A sodium-for-indium substitution (Na_In) in cadmium indate (I4₁/amd) (1/8 substitution) was studied in DFT-HSE06, where its computed widest gap near the Fermi level equals 0.842 eV, its computed gap between filled and empty levels equals 0.814 eV, its net spin moment of the cell equals 2 μB and its largest spin moment on one atom equals 0.480 μB.
Within DFT-HSE06, a (112̄0)-oriented surface of Sc₄ZnC₂Bi (P6̄m2) (slab thickness = 5.0 Å) is found to have a density of states within about 0.2 eV of the Fermi level of 0.342 states/eV per atom.
An indium-for-silver substitution (In_Ag) (site 1 of 3) in SrAg₆As₂ (P4/mmm) (1/24 substitution) was studied in DFT-r2SCAN, where its substitution energy equals -0.36 eV.
Within DFT-r2SCAN, a (100)-oriented surface of HfTaGe (P4/nmm) (slab thickness = 9.5 Å) is found to have a surface energy of 2.45 J/m2.
Within DFT-HSE06, a tin-for-antimony substitution (Sn_Sb) in Au₂Sb (P6₃/mmc) (1/8 substitution) is found to have a substitution energy of -0.32 eV.
Within DFT-HSE06, a gallium-for-magnesium substitution (Ga_Mg) in CaMgTi₂O₆ (R3) (1/4 substitution) is found to have a computed widest gap near the Fermi level of 4.725 eV, a computed gap between filled and empty levels of 0.256 eV, a net spin moment of the cell of 1 μB and a largest spin moment on one atom of 0.156 μB.
Within DFT-r2SCAN, a (100)-oriented surface of BaNiSnGe₂ (I4mm) (slab thickness = 4.6 Å) is found to have a computed band gap of 0.00 eV.
An iodine-for-tellurium substitution (I_Te) (next to 6 Li and 3 Na) in NaLiTe (P6̄2m) (1/9 substitution) was studied in DD-RSH-CAM, where its computed widest gap near the Fermi level equals 2.302 eV and its largest spin moment on one atom equals 0.030 μB.
Within DFT-r2SCAN, a neutral Zr vacancy in Zr3IrGa5 (P31m) (27-atom cell) is found to have a mean outward shift of the defect site's first shell of neighbours of -0.034 Å and a largest shift of a host atom of 0.126 Å.
Within DFT (LDA), the (100) surface of Cd3Zn2SeTe4 (I-4m2) (4.4 Å film) is found to have an electron affinity of 3.77 eV.
An isolated sheet of HfSn₂S₂Se₄ (C2/m) (1-layer slab) was studied in rVV10, where its electron affinity equals 5.79 eV.
strontium metaantimonate (C2/m) was studied in DFT-r2SCAN, where its formation energy equals -2.01 eV/atom.
Within r2SCAN+SOC, a palladium-for-silver substitution (Pd_Ag) in SrAgZn₂In (C2) (1/5 substitution) is found to have a density of states within about 0.4 eV of the Fermi level of 0.482 states/eV per atom.
A neutral yttrium-on-aluminum antisite defect (Y_Al) in CaY₂AlO (P4/mmm) (30 atoms per supercell, pure elements as reference) was studied in DFT-PBEsol, where its formation energy equals 3.30 eV.
A (110)-oriented surface of Mg₂PdAu₈ (C2/m) (slab thickness = 11.6 Å) was studied in HISS, where its computed band gap equals 0.00 eV.
Within DD-RSH-CAM, a carbon-for-oxygen substitution (C_O) in double perovskite MgLa₂GeO₆ (C doping level: 8.33%) is found to have a computed widest gap near the Fermi level of 2.719 eV, a computed gap between filled and empty levels of 2.719 eV, a net spin moment of the cell of 2 μB and a largest spin moment on one atom of 1.061 μB.
Hf₂VS₂Se₄ (Cm) was studied in r2SCAN+D3(BJ), where its formation energy equals -1.37 eV/atom.
A sodium-for-strontium substitution (Na_Sr) in Sr₂AgAuO₄ (C2/m) (1/6 substitution) was studied in DFT-PBEsol, where its computed widest gap near the Fermi level equals 1.555 eV and its computed gap between filled and empty levels equals 0.000 eV.
Within DFT (LDA), a hafnium-for-tantalum substitution (Hf_Ta) in tantalum phosphide (I4₁md) (1/18 substitution) is found to have a computed gap between filled and empty levels of 0.000 eV.
Within BEEF-vdW, Cu substituting for Zn (site 1 of 4) in Ta3MoZn8 (P3m1) (1 in 24) (remark: doubtful: it includes the strain energy of another functional's geometry) is found to have a substitution energy of 0.16 eV.
Within MACE-MPA-0 (machine-learned potential), V4CoRh5Pt2 (C2/m) is found to have a transverse speed of sound in a polycrystal of 3.082 km/s and an elastic Debye temperature of 426.4 K.
Within r2SCAN+rVV10, the (100) surface of CdZnO2 (Pna21) (5.9 Å film) is found to have an ionization energy of 5.74 eV.
Within DFT-r2SCAN, an arsenic-for-tellurium substitution (As_Te) (site 5 of 5) in Zr₄SnSe₅Te₅ (P3m1) (1/15 substitution) is found to have a density of states within about 0.4 eV of the Fermi level of 0.226 states/eV per atom.
Pt₅NiCu₄ (P4/mmm) was studied in DFT-PBEsol, where its net magnetic moment equals 0.16 μB/atom.
ZrIrGa5 (P4/mmm) was studied in DFT-r2SCAN, where its lattice constant a equals 4.226 Å and its lattice constant c equals 6.686 Å.
A lutetium-for-uranium substitution (Lu_U) in uranium trisilicide (Pm3̄m) (1/8 substitution) was studied in r2SCAN+SOC, where its density of states within about 0.4 eV of the Fermi level equals 0.721 states/eV per atom.
A (100)-oriented surface of La₂Au₂Ga (P4/mbm) (slab thickness = 11.8 Å) was studied in DFT-r2SCAN, where its mean distance to the nearest neighbour equals 2.929 Å, its distance between the film's outermost nuclei equals 10.61 Å and its shortest distance between two atoms equals 2.738 Å.
WMo4Si3 (I4/mcm) was studied in DFT-PBEsol, where its density of states within about 0.4 eV of the Fermi level equals 0.653 states/eV per atom, its shear modulus (Hill average) equals 131.5 GPa, its Young's modulus (Hill average) equals 337.9 GPa, its elastic constant C11 equals 472.3 GPa, its elastic constant C12 equals 182.1 GPa and its elastic constant C13 equals 153.7 GPa.
Within DFT-HSE06, a (100)-oriented surface of TaNb₆Mo₂ (C2/m) (slab thickness = 9.7 Å) is found to have a work function of 3.71 eV.
Within DFT-r2SCAN, Mo₂HfTaC₂N₂ (C2/m) is found to have a mean distance from Mo to its 6 nearest neighbours of 2.221 Å.
A (101)-oriented surface of Zr₅Ga₃ (I4/mcm) (slab thickness = 7.2 Å) was studied in DFT-PBEsol, where its surface energy equals 1.85 J/m2.
Within DFT-HSE06, a bismuth-for-silicon substitution (Bi_Si) in hexagonal tungsten disilicide (P6₂22) (1/18 substitution) (remark: doubtful: it includes the strain energy of another functional's geometry) is found to have a substitution energy of 5.36 eV.